Calculated properties

MgSn5O6 [Cm], sheet, 2 layers | PBE+D3(BJ) | computed minimum vertical band gap 1.575 eV
zinc blende SnC [#216] | HSE06@PBE | computed minimum vertical band gap 1.567 eV